First-principles data

hydroxylated wurtzite ZnO(0001), with 5.6 bridging OH per nm², surface Zn atom (bonded to 3 O, and to O of the adsorbate; 1.3 Å below the adsorbate-free surface's top heavy atom; one of 2 alike) beside intact adsorbed CO2, coverage 0.92 per nm²
functional: r²SCAN ΔSCF on r²SCAN+rVV10 geometries
remark: the slab has an unscreened polarization field; the slab's own field lowers the top's lines by roughly 0.2 eV against the substrate's; its calibration, in a metal, may not carry over; a bond of the surface opens
core-level Zn 2p3/2 binding energy (from the vacuum level of the adsorbate-free surface, calibrated to one measured line): 1024.19 eV